Calculated properties

Ba₅Au₆ (space group Cmmm) / r²SCAN / barium 5d density of states at the Fermi energy per eV per barium atom 0.80 / gold 5d density of states at the Fermi energy per eV per gold atom 0.035
AgSn2Se4 (space group I-4) / r2SCAN+rVV10 / silver 4d density of states at the Fermi energy per eV per silver atom 0.038 / tin 5s density of states at the Fermi energy per eV per tin atom 0.29 / tin 5p density of states at the Fermi energy per eV per tin atom 0.084 / selenium 4p density of states at the Fermi energy per eV per selenium atom 0.37
Fe2WAl (space group Fm-3m) / r²SCAN / iron 3d density of states at the Fermi energy per eV per iron atom 0.41 / tungsten 5d density of states at the Fermi energy per eV per tungsten atom 0.36 / aluminum 3p density of states at the Fermi energy per eV per aluminum atom 0.13
TiMo₃As₄ (space group Pm) / r²SCAN / titanium 3d density of states at the Fermi energy per eV per titanium atom 1.00 / molybdenum 4d density of states at the Fermi energy per eV per molybdenum atom 1.01 / arsenic 4s density of states at the Fermi energy per eV per arsenic atom 0.015 / arsenic 4p density of states at the Fermi energy per eV per arsenic atom 0.15
MgZr6Zn (space group Pm-3) / r²SCAN / zirconium 4d density of states at the Fermi energy per eV per zirconium atom 1.27 / zinc 3d density of states at the Fermi energy per eV per zinc atom 0.014
NaCl-type gadolinium antimonide / r2SCAN+rVV10 / gadolinium 5d density of states at the Fermi energy per eV per gadolinium atom 0.12 / gadolinium 4f density of states at the Fermi energy per eV per gadolinium atom 0.018 / antimony 5s density of states at the Fermi energy per eV per antimony atom 0.00 / antimony 5p density of states at the Fermi energy per eV per antimony atom 0.089
Dy₂Co₂Al (space group Immm) / r²SCAN / dysprosium 5d density of states at the Fermi energy per eV per dysprosium atom 0.56 / cobalt 3d density of states at the Fermi energy per eV per cobalt atom 0.73 / aluminum 3p density of states at the Fermi energy per eV per aluminum atom 0.57
Ba₂PdCu (space group R3m) / r2SCAN+rVV10 / barium 5d density of states at the Fermi energy per eV per barium atom 1.12 / palladium 4d density of states at the Fermi energy per eV per palladium atom 0.22 / copper 3d density of states at the Fermi energy per eV per copper atom 0.11
YMgAu4Ga2 (space group R-3m) / r²SCAN / yttrium 4d density of states at the Fermi energy per eV per yttrium atom 0.69 / gold 5d density of states at the Fermi energy per eV per gold atom 0.077 / gallium 4s density of states at the Fermi energy per eV per gallium atom 0.067 / gallium 4p density of states at the Fermi energy per eV per gallium atom 0.46
TiSbS4 (space group C2/m) / r2SCAN+rVV10 / titanium 3d density of states at the Fermi energy per eV per titanium atom 0.79 / antimony 5s density of states at the Fermi energy per eV per antimony atom 0.34 / antimony 5p density of states at the Fermi energy per eV per antimony atom 0.033 / sulfur 3p density of states at the Fermi energy per eV per sulfur atom 0.20
Ca₅Pt₃ (space group I4/mcm) / r²SCAN / calcium 3d density of states at the Fermi energy per eV per calcium atom 0.23 / platinum 5d density of states at the Fermi energy per eV per platinum atom 0.068
Y₂AgAu (space group Fm3̄m) / r²SCAN / yttrium 4d density of states at the Fermi energy per eV per yttrium atom 0.71 / silver 4d density of states at the Fermi energy per eV per silver atom 0.052 / gold 5d density of states at the Fermi energy per eV per gold atom 0.081
BaNiO3-type barium titanium sulfide / r²SCAN / barium 5d density of states at the Fermi energy per eV per barium atom 0.004 / titanium 3d density of states at the Fermi energy per eV per titanium atom 0.059 / sulfur 3p density of states at the Fermi energy per eV per sulfur atom 0.061
YFe₁₀Si₂ (space group Immm) / r²SCAN / yttrium 4d density of states at the Fermi energy per eV per yttrium atom 0.45 / iron 3d density of states at the Fermi energy per eV per iron atom 0.57 / silicon 3p density of states at the Fermi energy per eV per silicon atom 0.29
Ca₂MnPt₄Ge₃ (space group P4̄m2) / r²SCAN / calcium 3d density of states at the Fermi energy per eV per calcium atom 0.38 / manganese 3d density of states at the Fermi energy per eV per manganese atom 0.36 / platinum 5d density of states at the Fermi energy per eV per platinum atom 0.39 / germanium 4s density of states at the Fermi energy per eV per germanium atom 0.049 / germanium 4p density of states at the Fermi energy per eV per germanium atom 0.55
V5Cu (space group Cmmm) / r²SCAN / vanadium 3d density of states at the Fermi energy per eV per vanadium atom 0.91 / copper 3d density of states at the Fermi energy per eV per copper atom 0.17
Fe₂Ni (space group Immm) / r²SCAN / iron 3d density of states at the Fermi energy per eV per iron atom 0.43 / nickel 3d density of states at the Fermi energy per eV per nickel atom 0.40
Fe2GaSi (space group P4/mmm) / r²SCAN / iron 3d density of states at the Fermi energy per eV per iron atom 1.28 / gallium 4s density of states at the Fermi energy per eV per gallium atom 0.002 / gallium 4p density of states at the Fermi energy per eV per gallium atom 0.092 / silicon 3p density of states at the Fermi energy per eV per silicon atom 0.073
CoNi₁₂Sb₃ (space group P4/mmm) / r²SCAN / cobalt 3d density of states at the Fermi energy per eV per cobalt atom 1.70 / nickel 3d density of states at the Fermi energy per eV per nickel atom 0.85 / antimony 5s density of states at the Fermi energy per eV per antimony atom 0.018 / antimony 5p density of states at the Fermi energy per eV per antimony atom 0.37
Ti9Ta4Al11 (space group Cmmm) / r²SCAN / titanium 3d density of states at the Fermi energy per eV per titanium atom 0.92 / tantalum 5d density of states at the Fermi energy per eV per tantalum atom 0.51 / aluminum 3p density of states at the Fermi energy per eV per aluminum atom 0.13
Zr₁₂ZnIn₃ (space group P4/mmm) / r²SCAN / zirconium 4d density of states at the Fermi energy per eV per zirconium atom 0.98 / zinc 3d density of states at the Fermi energy per eV per zinc atom 0.018 / indium 5s density of states at the Fermi energy per eV per indium atom 0.015 / indium 5p density of states at the Fermi energy per eV per indium atom 0.18
Mg₅IrAu (space group P4/mmm) / r²SCAN / iridium 5d density of states at the Fermi energy per eV per iridium atom 0.38 / gold 5d density of states at the Fermi energy per eV per gold atom 0.038
La₆Ge₃I₅ (space group C2/m) / r2SCAN+rVV10 / lanthanum 5d density of states at the Fermi energy per eV per lanthanum atom 0.44 / lanthanum 4f density of states at the Fermi energy per eV per lanthanum atom 0.027 / germanium 4s density of states at the Fermi energy per eV per germanium atom 0.00 / germanium 4p density of states at the Fermi energy per eV per germanium atom 0.057 / iodine 5p density of states at the Fermi energy per eV per iodine atom 0.019
V2MoO6 (space group P42/mnm) / r2SCAN+U / vanadium 3d density of states at the Fermi energy per eV per vanadium atom 0.44 / molybdenum 4d density of states at the Fermi energy per eV per molybdenum atom 0.37 / oxygen 2p density of states at the Fermi energy per eV per oxygen atom 0.049